Simulation summary

When one impact of a neutral 8 eV He atom on W(100) without adsorbates (incidence ⊥ surface, two top-layer W atoms 1.21 and 1.58 Å off the incident axis, slab T = 0 K, depth from the top host atom (+ below, − above)) is calculated with r²SCAN molecular dynamics (remark: one trajectory, not a mean), the distance from the projectile to its nearest atom (at 0.7 fs) is 3.49 Å, the distance from the projectile to its nearest atom (at 4 fs) is 2.89 Å, the distance from the projectile to its nearest atom (at 7.4 fs) is 2.31 Å, the distance from the projectile to its nearest atom (at 10.9 fs) is 1.79 Å, the distance from the projectile to its nearest atom (at 16.1 fs) is 1.43 Å and the distance from the projectile to its nearest atom (at 20.4 fs) is 1.36 Å.